According to DFT (r2SCAN), In3Ru [P42/mnm, #136] (-1.5% biaxial strain in the (110) plane) has an average volume per atom of 22.1 Å^3/atom. At the BEEF-vdW level, MgCrGaO4 [Imma] (remark: not the ground state; doubtful: it includes the strain energy of another functional's geometry) shows a formation enthalpy of -2.25 eV per atom.